DFT results

[r2SCAN meta-GGA] Cu solute atom at the Σ3 (111) symmetric tilt grain boundary about [1-10] in fcc Al, solute coverage of one atom per 0.83 nm² (remark: not checked against measurements): FS segregation energy with the solute staying at the site exposed by cleavage, substitutional site in bulk Al as zero (negative = bound) = 0.14 eV